Computed values

[DFT (r2SCAN)] rock salt PbSe (Fm-3m, no. 225): lattice constant a = 6.178 Å, density = 8.062 g/cm³, mean distance to the nearest neighbour = 3.089 Å [observed: a = 6.125 Å (cubic), density 8120 kg/m³]
[DFT (PBEsol)] Mo2W3Nb (Amm2, no. 38), +2.25% uniaxial strain along [010]: volume = 16.0 Å³ per atom